Calculated properties

bare Cu(111) slab, surface Cu atom (bonded to 9 Cu, and to I of the adsorbate; level with the adsorbate-free surface's top heavy atom; one of 11 alike) beside reacted GeI4 (split into GeI (on Cu) and 3 × I (on Cu)), θ = 1.14 nm⁻² by r2SCAN on r2SCAN+rVV10 geometries (remark: other products may be lower) -> ground-state q_Bader(Cu) 0.08 e, Cu Bader charge (core-hole state, incl. hole charge) 0.58 e, highest minus lowest initial-state Cu 2p3/2 core-level shift (CLS) among like atoms 0.19 eV